{"formula": "Ge3As2Te6", "sg": "P63mc", "xc": "rev-vdW-DF2", "E_f [eV/atom]": -0.05}
{"formula": "Ruddlesden-Popper BaLa2Fe2O7", "xc": "r2SCAN+U", "E_f [eV/atom]": -2.89}
{"formula": "LiMgFe4As4", "sg": "P4mm", "xc": "DFT-r2SCAN", "E_f [eV/atom]": -0.22}
{"formula": "Mn4Co4Ni4GeSi3", "sg": "P4mm", "xc": "DFT-r2SCAN", "E_f [eV/atom]": -0.44}